At the PBEsol on HSE06 geometries level, a vanadium-on-Si substitution in low quartz (SiO2) (charge -1, spin 1, about C2 symmetry, nucleus: Si with 4 O at 1.58 to 1.63 Å, 3.16 Å from the atom with the most spin, mean of 2 alike, the lower in isotropic coupling's size of 2 such) (remark: the isotropic part lacks core polarization) shows a ²⁹Si isotropic hf coupling (Axx + Ayy + Azz)/3 of -8.35 MHz and a ²⁹Si anisotropic hyperfine parameter b (with A∥ = a + 2b) of -0.74 MHz.